When a Si atom (bonded to 4 O at 1.56 to 1.76 Å; 3.8 Å from the defect's centre; 0.3 Å into the amorphous Al2O3 from the interface) at an O vacancy with added 2 H (charge +4; 2.4 Å into the amorphous Al2O3 from the interface) in a stack of amorphous Al2O3 on amorphous SiO2 is calculated with HSE06 ΔSCF (remark: atoms' shifts narrowly missed their lab check; one small model of the interface; includes a wider rearrangement of the stack; an unsure alignment; atoms move off their sites; the passivant doesn't stay bonded at the defect; the frozen core made Si's shifts 12% too large in test molecules), the Si 2p core-level shift (CLS) referenced to the same atom in the defect-free cell is 2.49 eV.
We ran HSE06 ΔSCF on a Si atom (bonded to 1 O at 1.72 Å and 2 Si at 2.40 to 2.42 Å; 2.1 Å from the defect's centre; 0.3 Å into the Si from the interface) at an O vacancy with added 2 H (charge +2; 1.4 Å into the amorphous HfO2 from the interface) in a stack of HfO2 on Si(001) (remark: atoms' shifts narrowly missed their lab check; one small model of the interface; the passivant doesn't stay bonded at the defect; the frozen core made Si's shifts 12% too large in test molecules) and found that its Si 2p core-level shift (CLS) referenced to the same atom in the defect-free cell is -0.49 eV.
We ran HSE06 ΔSCF on a Si atom (bonded to 4 C at 1.86 to 1.97 Å; 3.0 Å from the defect's centre; 3.8 Å into the 4H-SiC from the interface) at a Si vacancy (charge +2; 2.2 Å into the 4H-SiC from the interface) in a stack of 4H-SiC(112̄0) with an overlayer of SiO₂ (remark: atoms' shifts narrowly missed their lab check; one small model of the interface; includes a wider rearrangement of the stack; atoms move off their sites; the frozen core made Si's shifts 12% too large in test molecules) and found that its Si 2p core-level shift (CLS) referenced to the same atom in the defect-free cell is 1.04 eV.
When a defect pair of a F dopant on an O site and a vacant O site in zircon (O₄SiZr) (charge +1, atom: Si with 2 O at 1.64 to 1.65 Å and 1 F at 1.78 Å, 1.3 Å from the defect) is calculated with r2SCAN ΔSCF (remark: such values missed their lab check; the frozen core may make Si's shifts 10 to 20% too large), the Si 2p core-level shift relative to the perfect crystal is -0.12 eV, the initial-state component of the silicon 2p XPS chemical shift, referenced to the defect-free host is 0.42 eV and the final-state contribution to the Si 2p core-level shift relative to the perfect crystal is -0.54 eV.
When a Si atom (bonded to 1 H at 1.51 Å, 1 O at 1.72 Å and 3 Si at 2.36 to 2.45 Å; bonded to the added H; 0.4 Å into the Si0.75Ge0.25 from the interface) at interstitial H (charge -1; 0.1 Å into the Si0.75Ge0.25 from the interface) in a stack of film of SiO₂ on (110) Si₀.₇₅Ge₀.₂₅ fully strained to Si is calculated with r2SCAN ΔSCF on HSE06 geometries (remark: atoms' shifts narrowly missed their lab check; one small model of the interface; the frozen core made Si's shifts 12% too large in test molecules), the Si 2p binding energy shift referenced to the average in the interior of defect-free Si₀.₇₅Ge₀.₂₅ is -0.04 eV.
When a Si atom (bonded to 4 N at 1.70 to 1.89 Å; 2.8 Å from the defect's centre; 2.2 Å into the amorphous Si3N4 from the interface at the Ga face (0001) of GaN) at an N dangling bond (backed by two Si) (charge 0; spin moment 1 μB; 3.3 Å into the amorphous Si3N4 from the interface at the Ga face (0001) of GaN) in a stack of Si₃N₄/GaN system (polar GaN orientations) is calculated with HSE06 ΔSCF (remark: atoms' shifts narrowly missed their lab check; one small model of the interface; the mean of any spin-split line; the frozen core made Si's shifts 12% too large in test molecules), the Si 2p core-level shift (CLS) referenced to the same atom in the defect-free cell is 0.03 eV.
When a Si atom (bonded to 4 O at 1.61 to 1.63 Å; bonded to the added O; 5.7 Å into the amorphous SiO2 from the other interface) at a Si dangling bond (backed by three O) with added OH (charge 0; 5.4 Å into the amorphous SiO2 from the interface) in a stack of nitrided SiO2 on Si(001) is calculated with HSE06 ΔSCF (remark: atoms' shifts narrowly missed their lab check; one small model of the interface; the frozen core made Si's shifts 12% too large in test molecules), the Si 2p core-level shift (CLS) referenced to the same atom in the defect-free cell is 0.43 eV.
We ran HSE06 ΔSCF on r2SCAN geometries on a defect pair of a Si dopant on an Al site and an Y dopant on an Al site in wurtzite AlN (charge +1, atom: Si with 4 N at 1.73 to 1.79 Å, part of the defect) (remark: such values missed their lab check; the frozen core may make Si's shifts 10 to 20% too large) and found that its Si 2p core-level binding energy shift relative to substitutional Si on the Al site in charge state +1 is -0.14 eV.
We ran PBEsol ΔSCF on HSE06 geometries on a Si atom (bonded to 4 O at 1.57 to 1.88 Å; 1.7 Å from the defect's centre; 3.8 Å into the amorphous SiO2 from the interface) at an O vacancy (charge +2; 4.6 Å into the amorphous SiO2 from the interface) in a stack of monoclinic HfO₂(001)/amorphous SiO₂ stack (remark: atoms' shifts narrowly missed their lab check; one small model of the interface; a final state kept from drawing electrons into an empty level; the frozen core made Si's shifts 12% too large in test molecules; not converged with the cell's size) and found that its Si 2p core-level shift (CLS) referenced to the same atom in the defect-free cell is 2.08 eV and its Si 2p initial-state shift referenced to the same atom without the defect is 2.25 eV.
We ran HSE06 ΔSCF on a Si atom (bonded to 4 Si at 2.36 to 2.39 Å; 2.7 Å from the defect's centre; 4.8 Å into the Si from the interface) at interstitial H (charge -1; 7.4 Å into the Si from the interface) in a stack of Si₄O₅N₂ on (001) silicon (remark: atoms' shifts narrowly missed their lab check; one small model of the interface; the frozen core made Si's shifts 12% too large in test molecules) and found that its Si 2p BE shift (zero at the mean line inside defect-free Si) is -0.48 eV.
We ran PBEsol ΔSCF on r2SCAN geometries on a Ru dopant on a Si site in zincblende GeSi (an ordered alloy, charge 0, atom: Si with 4 Ge at 2.40 to 2.41 Å, 3.9 Å from the defect) (remark: such values missed their lab check; metastable, as the same atoms form a lower defect; one k-point can split like atoms by about 0.3 eV; the frozen core may make Si's shifts 10 to 20% too large) and found that its Si 2p core-level shift relative to the perfect crystal is -0.10 eV.
We ran HSE06 ΔSCF on r2SCAN geometries on a defect pair of a B dopant on a Si site and a S dopant on a C site in 4H-CSi (P6₃mc, hexagonal) (4H polytype, charge +1, on the Si site with 4 C at 1.88 to 1.89 Å and the C site with 4 Si at 1.88 to 1.90 Å, atom: Si with 3 C at 1.84 Å and 1 S at 2.18 Å, 2.2 Å from the defect) (remark: such values missed their lab check; the frozen core may make Si's shifts 10 to 20% too large) and found that its ΔEB(Si 2p) relative to the same site in the perfect lattice is 0.96 eV and its Si 2p BE shift referenced to the mean over Si sites in the pristine host is 0.94 eV.
We ran PBEsol ΔSCF on HSE06 geometries on a Si atom (bonded to 1 H at 1.49 Å and 3 O at 1.62 to 1.64 Å; bonded to the added H; 1.5 Å into the amorphous HfO2 from the SiO2/HfO2 interface nearest the channel's upper face) at an O vacancy with added H (charge +1; at the SiO2/HfO2 interface nearest the channel's upper face) in a stack of La-doped HfO₂/SiO₂/Si(001) (remark: atoms' shifts narrowly missed their lab check; one small model of the interface; includes a wider rearrangement of the stack; atoms move off their sites; a final state kept from drawing electrons into an empty level; the frozen core made Si's shifts 12% too large in test molecules; includes this model's interface dipole) and found that its Si 2p BE shift (zero at the mean line inside defect-free Si) is 2.50 eV, its initial-state Si 2p CLS vs. the mean line of the defect-free Si interior is 0.74 eV and its Si 2p BE shift due to core-hole screening, relative to the mean line inside the Si in the absence of the defect is 1.76 eV.
We ran HSE06 ΔSCF on a Si atom (bonded to 2 O at 1.62 to 1.63 Å and 2 Ge at 2.36 Å; bonded to the added O; 0.4 Å into the Si0.75Ge0.25 from the Si0.75Ge0.25/SiO2 interface at the channel's lower face) at a Si dangling bond (backed by two Ge and one O) with added OH (charge 0; 0.4 Å into the amorphous SiO2 from the Si0.75Ge0.25/SiO2 interface at the channel's lower face) in a stack of HfO₂/SiO₂ on Si₀.₇₅Ge₀.₂₅(001) pseudomorphically strained to Si (remark: atoms' shifts narrowly missed their lab check; one small model of the interface; the alloy is an ordered stand-in; the frozen core made Si's shifts 12% too large in test molecules) and found that its Si 2p binding energy shift referenced to the average in the interior of defect-free Si₀.₇₅Ge₀.₂₅ is 1.55 eV.
We ran HSE06 ΔSCF on a Si atom (bonded to 2 Si at 2.33 to 2.34 Å and 1 Ge at 2.38 Å; 0.0 Å from the defect's centre; 0.7 Å into the Si0.5Ge0.5 from the interface) at a Si dangling bond (backed by two Si and one Ge, a model of the Pb1 centre) (charge -1; 0.7 Å into the Si0.5Ge0.5 from the interface) in a stack of SiO2 on Si0.5Ge0.5(001) strained to Si (remark: atoms' shifts narrowly missed their lab check; one small model of the interface; the alloy is an ordered stand-in; the frozen core made Si's shifts 12% too large in test molecules) and found that its Si 2p core-level shift (CLS) referenced to the same atom in the defect-free cell is -1.55 eV.
We ran HSE06 ΔSCF on a Si atom (bonded to 1 H at 1.72 Å and 4 Si at 2.33 to 2.53 Å; bonded to the added H; 7.4 Å into the Si from the Si/SiO2 interface at the channel's upper face) at interstitial H (charge -1; 7.4 Å into the Si from the Si/SiO2 interface at the channel's lower face) in a stack of ZrO₂/SiO₂ (IL)/Si(001) (remark: atoms' shifts narrowly missed their lab check; one small model of the interface; the frozen core made Si's shifts 12% too large in test molecules) and found that its Si 2p core-level shift (CLS) referenced to the same atom in the defect-free cell is -0.45 eV.
We ran PBEsol ΔSCF on HSE06 geometries on a Si atom (bonded to 3 O at 1.66 to 1.70 Å and 1 Zr at 2.88 Å; 1.4 Å from the defect's centre; 0.9 Å into the amorphous SiO2 from the interface) at an O vacancy (charge 0; 0.3 Å into the amorphous Hf0.5Zr0.5O2 from the interface) in a stack of Hf₀.₅Zr₀.₅O₂ on SiO₂ (both amorphous) (remark: atoms' shifts narrowly missed their lab check; one small model of the interface; the frozen core made Si's shifts 12% too large in test molecules) and found that its Si 2p core-level shift (CLS) referenced to the same atom in the defect-free cell is -1.27 eV, its Si 2p initial-state shift referenced to the same atom without the defect is -0.76 eV and its Si 2p chemical shift due to final-state effects, relative to the same atom in the defect-free system is -0.51 eV.
When a Si atom (bonded to 5 O at 1.61 to 1.96 Å; 1.3 Å into the amorphous SiO2 from the interface) in a stack of a-SiO₂ on rutile SnO₂(101) is calculated with r2SCAN ΔSCF on HSE06 geometries (remark: atoms' shifts narrowly missed their lab check; one small model of the interface; the frozen core made Si's shifts 12% too large in test molecules), the Si 2p chemical shift from the average binding energy in the bulk-like region of the amorphous SiO₂ is 0.16 eV.
We ran r2SCAN ΔSCF on HSE06 geometries on a Si atom (bonded to 4 N at 1.69 to 1.89 Å; 2.8 Å from the defect's centre; 0.9 Å into the amorphous Si2N2O from the interface) at an N vacancy (charge +1; 3.2 Å into the amorphous Si2N2O from the interface) in a stack of Si₂N₂O on (001) silicon (remark: atoms' shifts narrowly missed their lab check; one small model of the interface; the frozen core made Si's shifts 12% too large in test molecules; includes this model's interface dipole) and found that its Si 2p BE shift (zero at the mean line inside defect-free Si) is 3.24 eV.
When a Si atom (bonded to 3 O at 1.65 to 1.70 Å and 1 Si at 2.36 Å; 1.3 Å from the defect's centre; 1.5 Å into the amorphous SiO2 from the interface) at an O vacancy (charge -2; 0.4 Å into the amorphous SiO2 from the interface) in a stack of SiO2 on Si3N4 is calculated with HSE06 ΔSCF (remark: atoms' shifts narrowly missed their lab check; one small model of the interface; the carrier is trapped on other atoms nearby; the frozen core made Si's shifts 12% too large in test molecules; includes this model's interface dipole), the Si 2p core-level shift with respect to the mean binding energy in the interior of a-Si₃N₄ without the defect is -0.58 eV.
When a Si atom (bonded to 3 O at 1.65 to 1.70 Å and 2 W at 2.61 to 3.08 Å; 1.1 Å from the defect's centre; 2.4 Å into the amorphous SiO2 from the electrode's outer plane) at an O vacancy (1.7 Å into the amorphous SiO2 from the electrode's outer plane) in a stack of sandwich of non-crystalline SiO₂ between tungsten (110) slabs enriched in oxygen by 1.8 atoms per nm² is calculated with r2SCAN ΔSCF (remark: atoms' shifts narrowly missed their lab check; one small model of the interface; the stack has a lower, rebuilt form; the shift's zero is unsure by a few tenths of an eV; the frozen core made Si's shifts 12% too large in test molecules), the ΔBE(Si 2p) vs. the defect-free a-SiO₂ average at 3–5.5 Å from the metal is -1.50 eV.
We ran r2SCAN ΔSCF on HSE06 geometries on a Si atom (bonded to 1 H at 1.44 Å and 3 O at 1.59 to 1.60 Å; bonded to the added H; 1.9 Å into the amorphous SiO2 from the interface) at an N vacancy with added 2 H (charge 0; spin moment 1 μB; 0.3 Å into the amorphous SiO2 from the interface) in a stack of SiO₂ on (11̄00) GaN (remark: atoms' shifts narrowly missed their lab check; one small model of the interface; the mean of any spin-split line; atoms move off their sites; a lower structure may be missing; the frozen core made Si's shifts 12% too large in test molecules) and found that its Si 2p core-level shift (CLS) referenced to the same atom in the defect-free cell is -0.26 eV.
We ran PBEsol ΔSCF on r2SCAN geometries on a defect pair of a Si dopant on a B site and a vacant N site in h-BN (P6₃/mmc, hexagonal) (at the measured lattice, charge -2, atom: Si with 2 N at 1.93 to 1.96 Å and 3 B at 1.94 to 2.29 Å, part of the defect) (remark: such values missed their lab check; the frozen core may make Si's shifts 10 to 20% too large) and found that its Si 2p core-level binding energy shift relative to substitutional Si on the B site in charge state +1 is -6.03 eV.
We ran PBEsol ΔSCF on r2SCAN geometries on a defect pair of a Si dopant on a Hf site and a Li interstitial defect in m-HfO₂ (charge -1, atom: Si with 3 O at 1.71 to 1.77 Å and 1 Li at 2.21 Å, part of the defect) (remark: such values missed their lab check; the frozen core may make Si's shifts 10 to 20% too large) and found that its Si 2p core-level binding energy shift relative to substitutional Si on the Hf site in charge state 0 is -2.91 eV.